Calculated properties

With r2SCAN, we obtain for CuSbSe(100) surface [Pbcn] an ionization potential of 4.62 eV.

Calculations on CrCuS2 [R3m] with r2SCAN yield a net moment of 0.00 μB per atom.

Calculations on Ni2Co2MgY(112) surface [Imm2] with r2SCAN yield a surface energy of 1.87 J/m².

Calculations on Mg3SeS2 [P-3m1] with HSE06 yield a calculated band gap of 2.93 eV.